DFT results

r2SCAN+rVV10 run on orthorhombic AgY2Te (space group Cmcm), (010) facet finished: vacuum work function = 3.62 eV
DFT-r2SCAN run on tetragonal Ni9Ge4B2 (space group I-42m), (110) facet, spin-unpolarized finished: vacuum work function = 4.92 eV
DFT-PBEsol run on SrNi4Sn2 (space group I4/mcm), (310) surface, no spin finished: vacuum work function = 3.92 eV
DFT-r2SCAN run on Hf4Rh5Ir (space group C2/m), (11-2) surface finished: vacuum work function = 4.41 eV
DFT-r2SCAN run on Lu7Ru2S2 (space group Imm2), (010) surface finished: vacuum work function = 3.29 eV
DFT-r2SCAN run on tetragonal TiZr4HfSi4 (space group P4/m), (211) facet finished: vacuum work function = 3.84 eV
DFT-PBEsol run on monoclinic Sn5Te7 (space group C2/m), (101) facet finished: vacuum work function = 4.92 eV
DFT-r2SCAN run on TaMoN2 (space group Pmmn), (103) surface finished: vacuum work function = 3.80 eV
DFT-r2SCAN run on orthorhombic V2TaC (space group Cmcm), (010) facet finished: vacuum work function = 4.35 eV
DFT-r2SCAN run on tetragonal PdNi2Hf2 (space group P4/mbm), (100) facet, spin-unpolarized finished: vacuum work function = 4.30 eV
DFT-r2SCAN run on monoclinic ZnNi8Si2 (space group C2/m), (20-1) facet, spin-unpolarized finished: vacuum work function = 4.58 eV
DFT-r2SCAN run on hexagonal Au2La (space group P6/mmm), (0001) facet finished: vacuum work function = 3.90 eV